Simulation summary

- Na2CoO2F (P-3m1): r²SCAN largest on-site spin moment 0.000 μ_B
- Ni<sub>2</sub>HfTiO<sub>6</sub> (#146): PBEsol largest on-site spin moment 1.520 μ_B